Q: What does DFT-r2SCAN give for an O atom (bonded to 1 In and 2 Ga; 2.91 Å from the defect) at an O vacancy (charge +2; the missing O was bonded to 3 Ga; nearest metals Ga at 2.2 Å, Ga at 2.3 Å, Ga at 2.3 Å, Ga at 3.4 Å and In at 3.4 Å) in a-In-Ga-O (cation ratio In:Ga = 1:5) (remark: such values missed their lab check; a learned potential made the glass)?
A: The quadrupole coupling C_Q of ¹⁷O is 5.93 MHz and the field-gradient asymmetry η is 0.39.

Q: What does DFT-HSE06 give for an N vacancy with added 2 H near the interface of Si3N4 on the polar faces of Al0.25Ga0.75N (1.2 Å into the amorphous Si3N4 from interface 1, the metal face, (0001), of Al0.25Ga0.75N against Si3N4) (remark: one site in one model; this method missed its lab check)?
A: The isotropic Si-29 hyperfine coupling of the atom with the most spin (charge state +2) is -523.8 MHz.

Task: estimate the HSE06-D3(BJ)//r2SCAN+rVV10 result for the reaction O-H* + SiMe3(NMe2) → O-SiMe3* + HNMe2 (first ligand exchange) on amorphous SiO2 with 4.1 OH per nm² (1.45 nm² cell) (remark: r2SCAN+rVV10 missed its lab check on barriers; a barrierless path may exist; a higher saddle may lie on the way; one patch of a glass that a learned potential made; the saddle covers only a later part of the step; the saddle covers only part of the step).
Answer: reverse barrier (from the adsorbed products) 0.92 eV

Task: estimate the LAK on r2SCAN geometries result for an O atom (bonded to 4 In; 2.98 Å from the defect) at an O vacancy (charge 0; the missing O was bonded to 3 In; nearest metals In at 1.8 Å, In at 1.9 Å, In at 2.4 Å, Zn at 3.0 Å and In at 3.8 Å) in a-In-Zn-O (cation ratio In:Zn = 5:1) (remark: such values missed their lab check; a learned potential made the glass).
Answer: quadrupole coupling C_Q of ¹⁷O 2.23 MHz

Task: estimate the DFT-PBEsol result for the ruthenium interstitial in rhombohedral perovskite AlLaO3 (lowest-energy structure on the migration pathway) (remark: rough, as the host's stress is far from linear; a rival form or path lies close; depends on the cell's size; not checked against measurements).
Answer: relaxation volume (charge +1, Fermi level at the valence band top) 20.1 Å³ and relaxation volume (charge +1, Fermi level at the conduction band bottom) 18.9 Å³

Task: estimate the rev-vdW-DF2 result for the reaction WH2Cp2(g) + 10 H2O(g) → W(s) + 10 CO(g) + 16 H2(g) (remark: this method missed its lab check, putting depositions too far uphill).
Answer: electronic reaction energy 15.34 eV, reaction free energy with each gas at 1 bar (200 °C) 2.59 eV, reaction free energy with each gas at 1 bar (300 °C) 0.61 eV and reaction free energy with each gas at 1 bar (400 °C) -1.41 eV

Task: estimate the HSE06 on r2SCAN+rVV10 geometries result for layered hexagonal (held flat) ZnO with Mn on 25% of the cation sites (stress-free, one quasi-random Zn36Mn12O48 cell) (remark: this method missed its lab check; a structure has almost no gap, so the k-mesh may be too coarse).
Answer: calculated band gap (counting any defect levels) 0.89 eV

Task: estimate the rev-vdW-DF2 result for N2H4(ad) → 2 NH2(ad) on Ir(211) (NH precoverage: 9.1 nm⁻²) (periodic surface cell of 1.09 square nanometres) (remark: this method missed its lab check on clean surfaces' barriers; the barrier may be too high, as the path starts above the reactants' lowest state; the saddle has no imaginary mode on a rigid slab; the layer rearranges into a higher form than its reference, and a lower one may exist; the barrier may be too low, as DFT didn't follow the whole path; any barrier to entering the layer is left out).
Answer: energy of the transition state relative to the gas-phase reactant -0.21 eV

Task: estimate the RPBE ΔSCF on r2SCAN+rVV10 geometries result for a surface Rh atom (bonded to 9 Rh, and to Cl of the adsorbate; level with the adsorbate-free surface's top heavy atom; one of 6 alike) beside the adsorbed product of the step TiCl3* → TiCl2* + Cl* (earlier: TiCl4 dissociates at its bond to Cl) on uncovered (111) face of rhodium (1.01 nm⁻² coverage) (remark: its lab check passed, but had no case like this; the product may have lower forms).
Answer: core-level Rh 3d5/2 binding energy (from the Fermi level, calibrated to one measured line) 306.89 eV and core-level Rh 3d5/2 binding-energy shift (relative to the substrate's own line) -0.33 eV

Q: What does DFT-r2SCAN give for an O atom (bonded to 2 In and 3 Zn; to 1 In and 3 Zn without the defect; 3.85 Å from the defect) at interstitial H (charge +1; as a hydroxyl; nearest metals Zn at 2.5 Å, Zn at 2.5 Å, Zn at 2.5 Å, Zn at 2.6 Å and Zn at 2.8 Å) in amorphous In-Ga-Zn-O (In:Ga:Zn = 5:1:6) (remark: not checked against measurements; a learned potential made the glass; includes a lasting rearrangement of the glass; without the cell's charged background, about 0.2 eV higher per unit of positive charge; with the core hole its sign may differ)?
A: The initial-state O 1s binding-energy shift (relative to its element's mean in the defect-free film) is -0.16 eV and the initial-state O 1s binding-energy shift (relative to the same atom without the defect) is 0.10 eV.

Task: estimate the r2SCAN on HSE06 geometries result for a substitutional rhodium impurity at the silicon site in beta-Si3N4 [P63/m] (charge -2, spin 3/2, about Cs symmetry, nucleus: Si with 4 N at 1.64 to 1.76 Å, 3.08 Å from the atom with the most spin, mean of 2 alike).
Answer: net spin on the atom (in its Voronoi cell) 0.015 electrons

Task: estimate the r2SCAN ΔSCF on HSE06 geometries result for an In atom (bonded to 5 O at 2.08 to 2.19 Å; 2.7 Å from the defect's centre; 3.5 Å into the amorphous In2O3 from the interface) at interstitial H (charge +1; 2.1 Å into the amorphous In2O3 from the interface) in a stack of amorphous HfO2 on an amorphous In2O3 substrate (remark: atoms' shifts narrowly missed their lab check; one small model of the interface).
Answer: core-level In 3d binding-energy shift (relative to the same atom without the defect) 0.39 eV